DFT results

[DFT-r2SCAN] monoclinic LuNbO₆Sr₂ [P2₁/c]: energy released on reacting with solid Si = 1.26 eV per Si atom, mass of Si taken up in step 1 relative to initial sample mass = 6.1 %